1. a Si dangling bond (backed by three Si) near the interface of Si2N2O on Si(001), 1.0 Å into the Si from interface 2, total charge 0, reaction: Si• + H2O → Si-OH + H: RPBE (remark: one path at one site in one model; the bonds that change differ from those named; the released atom ends up bonded, not free; not checked against measurements) ETS − EFS 1.02 eV
2. clean InAs (111)B substrate with the (2×2) surface structure, reaction SiH4(g) → SiH3* + H* (dissociative adsorption) at two atoms of one trimer (bare As and bare As), in-plane supercell area 1.92 nm²: HSE06-D3(BJ)//r2SCAN+rVV10 (remark: r2SCAN+rVV10 missed its lab check on barriers; other bonds change too) energy barrier of the reverse step 0.69 eV
3. Si(111), with one H on each top Si atom, etch step (*Si)3SiBr + Br(g) → (*Si)2SiBr2 + *Si• (Br• breaking the Si-Si back bond), 1.15 nm² cell: HSE06-D3(BJ)//r2SCAN+rVV10 (remark: this method missed its lab check on barriers; a barrierless path may exist; its electronic state is in doubt; semilocal DFT tends to lower or remove radicals' barriers; the etchant has already bound at the start; the saddle covers only part of the step; the saddle may be that of another motion) Eb,rev 0.27 eV
4. hydroxylated MgO(111) with 13.1 bridging OH per nm², etch step *Mg + *OH + HCl(g) + H2O(g) → *Mg-Cl + H2O(g) + H2O(g) (HCl turning OH into H2O, with H2O as the proton's relay), A_cell = 0.91 nm²: rev-vdW-DF2//r2SCAN+rVV10 (remark: not checked against measurements; a higher saddle may lie on the way; a lower path may exist; the saddle covers only a later part of the step; the saddle covers only part of the step; the saddle may be that of another motion) reverse barrier height (from an intermediate state) 0.28 eV
5. oxygen vacancy near the a-SiO2/β-Ga2O3(-201) interface, 0.4 Å into the amorphous SiO2 from interface 1, total charge +2, reaction: H in the O vacancy + H on a nearby anion → the vacancy + H2: HISS (remark: one path at one site in one model; an end point may not be fully relaxed; more than one step, with one saddle converged; the products have a lower arrangement; not checked against measurements) ETS − EFS 1.30 eV
6. H-terminated Ge(111) with one H per top-layer Ge atom, etch step (*Ge)SiHCl2 + H(g) → *Ge• + SiH2Cl2(g) (H• breaking the last Si-Ge back bond, from the Si side), 1.25 nm² slab cell: rev-vdW-DF2//r2SCAN+rVV10 (remark: r2SCAN+rVV10 missed its lab check on barriers; any barrier to the etchant's arrival is left out; its electronic state is in doubt; semilocal DFT tends to lower or remove radicals' barriers; the saddle covers only a later part of the step; the saddle covers only part of the step) reverse activation energy from the adsorbed products 0.59 eV
7. GaN(0001) (0.75 ML NH2 + 0.25 ML NH3, occupying all Ga top sites), etch step *Ga + *NH2 + HI(g) → *Ga-I + NH3(g) (HI turning NH2 into NH3), 1.05 nm² slab cell: rev-vdW-DF2//r2SCAN+rVV10 (remark: not checked against measurements; a higher saddle may lie on the way; the polar slab has an unscreened field; the saddle covers only a later part of the step; the saddle covers only part of the step; the saddle may be that of another motion) reverse activation energy from the adsorbed products 0.78 eV
8. a Si dangling bond (backed by two O and one Si) near the interface of SiO2 on Si(001) (model 2), 0.9 Å into the amorphous SiO2 from interface 1, total charge +1, reaction: Si-H → bare Si + H on a nearby anion: HSE06 (remark: one path at one site in one model; this method missed its lab check) ETS − EFS 0.17 eV
9. amorphous Ta2O5 with 4.7 OH/nm², reaction O-Zr(C5H5)(NMe2)2* + H2O → O-Zr(C5H5)(NMe2)(OH)* + HNMe2 (co-reactant's ligand exchange; following O-H* + ZrCp(NMe2)3 → O-Zr(C5H5)(NMe2)2* + HNMe2; the grafted Zr is bonded to one O of the surface; one surface proton has also moved), in-plane supercell area 1.27 nm²: ωB97M-V//r2SCAN+rVV10 (remark: r2SCAN+rVV10 missed its lab check on barriers; a barrierless path may exist; a lower path may exist; one patch of a glass that a learned potential made; other bonds change too; the starting surface has a lower form) reverse activation energy from the adsorbed products 1.80 eV, Ea,overall incl. desorption (largest energy increase from any state to a later one) 0.68 eV
10. As DB with one Al, one Ga and one In back bond near the Al2O3/As-terminated In0.5Ga0.5As(001) interface, 1.0 Å into the In0.5Ga0.5As from interface 2, the lower As-terminated (001) face of In0.5Ga0.5As against Al2O3, total charge 0, reaction: As-H + HCl → As-Cl + H2: RPBE (remark: one path at one site in one model; an end point may not be fully relaxed; more than one step, with one saddle converged; the path dips below its end; not checked against measurements) ETS − EFS 0.94 eV
11. adsorbate-free AlN(10-10), reaction N2H4(g) → NH2* + NH2* (dissociative adsorption; NH2 goes to the Al atom and NH2 to the N atom) at two bonded surface atoms (bare Al and bare N), in-plane supercell area 1.23 nm²: HSE06-D3(BJ)//r2SCAN+rVV10 (remark: r2SCAN+rVV10 missed its lab check on barriers; a lower path may exist; a spin crossing wasn't calculated; one fragment hasn't reached its own site; other bonds change too) energy barrier of the reverse step 1.78 eV
12. a Si dangling bond (backed by three Si) near the interface of HfSiO4 on Si(001), 0.6 Å into the Si from interface 1, the upper (001) face of Si against HfSiO4, total charge +1, reaction: Si-H + H on an anion → bare Si + H2: r2SCAN (remark: one path at one site in one model; the H2 is bound to the site; the same calculation in HSE06 missed its lab check) ETS − EFS 0.08 eV
13. 4H-SiC(000-1), with one H on each top C atom, etch step (*Si)3CH + O(g) → (*Si)3C• + OH(g) (O• taking H), 0.98 nm² cell: HSE06-D3(BJ)//r2SCAN+rVV10 (remark: this method missed its lab check on barriers; its electronic state is in doubt; on the hexagonally stacked one of this polytype's two terraces; semilocal DFT tends to lower or remove radicals' barriers) reverse activation energy from the adsorbed products 0.35 eV, Ea,overall (largest rise from any state to a later one, incl. desorption) 0.31 eV
14. intact Si-O bond near the HfO2/Si interface on the (001) face, 0.1 Å into the Si from interface 2, the lower (001) face of Si against HfO2, total charge 0, reaction: Si-O + H2 → Si-H + H-O: HSE06 (remark: one path at one site in one model; the products have a lower arrangement; not checked against measurements) ETS − EFS 0.75 eV, reaction energy 1.60 eV
15. InF3 surface with (01-12) orientation, ligand transfer F* + SiCl4 → Cl* + SiFCl3, which hands Cl to a top In atom (originally bonded to 6 F; already with 1 Cl in place of as many F), 1.17 nm² slab cell: rev-vdW-DF2//r2SCAN+rVV10 (remark: r2SCAN+rVV10 missed its lab check on barriers; a lower path may exist; other bonds change too) reverse activation energy from the adsorbed products 1.07 eV
16. germanium dangling bond with two Si back-bonds and one Ge back-bond near the SiO2/Si0.5Ge0.5(001) interface, Si0.5Ge0.5 relaxed, 0.9 Å into the Si0.5Ge0.5 from interface 1, total charge 0, reaction: Ge• + NH3 → Ge-NH2 + H: LC-ωPBE (remark: one path at one site in one model; the bonds that change differ from those named; the released atom ends up bonded, not free; not checked against measurements) ETS − EFS 0.22 eV
17. hydroxylated monoclinic ZrO2(-111), with 2.3 terminal OH, 2.3 bridging OH and 2.3 H2O per nm², reaction O-H* + WF6 → O-WF5* + HF (first ligand exchange), 1.33 nm² cell: RPBE//r2SCAN+rVV10 (remark: r2SCAN+rVV10 missed its lab check on barriers; a higher saddle may lie on the way; the saddle covers only a later part of the step; the saddle covers only part of the step) reverse activation energy relative to the adsorbed products 0.67 eV
18. near-interface O vacancy in GeO2/Ge(001), 1.9 Å into the amorphous GeO2 from interface 1, total charge 0, reaction: Ge-Ge + H2O → Ge-OH + H-Ge: HISS (remark: one path at one site in one model; may include a change elsewhere in the stack; more than one step, with one saddle converged; the products have a lower arrangement; not checked against measurements) ETS − EFS 1.16 eV
19. hydroxylated α-cristobalite SiO2(101) with 4.9 single silanols per nm², reaction O-Zr(C5H5)(NMe2)2* + O3 → O-Zr(C5H5)(NMe2)(NMeCH2-OOOH)* (oxidant's insertion; following O-H* + ZrCp(NMe2)3 → O-Zr(C5H5)(NMe2)2* + HNMe2; the grafted Zr is bonded to one O of the surface), in-plane supercell area 1.63 nm²: r2SCAN+rVV10 (remark: not checked against measurements; a higher saddle may lie on the way; a lower path may exist; one determinant describes ozone poorly) energy barrier of the reverse step 2.06 eV
20. hydroxylated w-ZnO(10-10) (3.0 terminal OH, 3.0 bridging OH and 3.0 H2O per nm²), reaction O-H* + SiH(NMe2)3 → O-SiH(NMe2)2* + HNMe2 (first ligand exchange), in-plane supercell area 1.34 nm²: RPBE//r2SCAN+rVV10 (remark: r2SCAN+rVV10 missed its lab check on barriers; a higher saddle may lie on the way; a lower path may exist; the by-product is still bonded) reverse activation energy from the adsorbed products 0.35 eV
21. NH2/NH-terminated β-Si3N4(0001) (6.0 NH2/nm², 6.0 NH/nm²), etch step (*N)SiF3 + Cl2(g) → *NCl + SiClF3(g) (Cl2 breaking the last Si-N back bond; once the site has reacted with 2 HF; the site also has a dative bond), A_cell = 1.50 nm²: HSE06-D3(BJ)//r2SCAN+rVV10 with a ωB97M-V cluster correction (remark: r2SCAN+rVV10 missed its lab check on barriers; a higher saddle may lie on the way; a lower path may exist; other bonds change too; the by-product is still bonded; the reference surface relaxed to a lower form) reverse activation energy relative to the adsorbed products 1.88 eV
22. bare W(110) surface, reaction F* + SiMe3* → SiMe3F (ligand's removal by a reducing agent's fragment; following SiMe3F → SiMe3* + F*; the grafted Si is bonded to three W of the surface), in-plane supercell area 1.13 nm²: RPBE//r2SCAN+rVV10 (remark: not checked against measurements; other bonds change too) reverse activation energy from the adsorbed products 0.68 eV
23. •Si≡O3 defect near the interface of SiO2 on Si-strained Si0.75Ge0.25(001), 3.6 Å into the amorphous SiO2 from interface 2, total charge 0, reaction: Si-H + NH3 → Si-NH2 + H2: r2SCAN (remark: one path at one site in one model; the products have a lower arrangement; not checked against measurements) ETS − EFS 1.69 eV
24. a C dangling bond (backed by three Si) near the interface of SiO2 on the polar faces of 4H-SiC (model 2), 0.8 Å into the 4H-SiC from interface 2, the C face, (000-1), of 4H-SiC against SiO2, total charge 0, reaction: C• + H2 → C-H + H: HSE06 (remark: one path at one site in one model; this method missed its lab check) ETS − EFS 0.16 eV